Simulation summary

We ran r2SCAN on tetragonal BiGa₂Sb (space group P-4m2) (P-4m2 ordering, 33% unlike pairs) and found that its energy relative to the P-4m2 ordering with 17% unlike pairs is 0.621 meV/atom.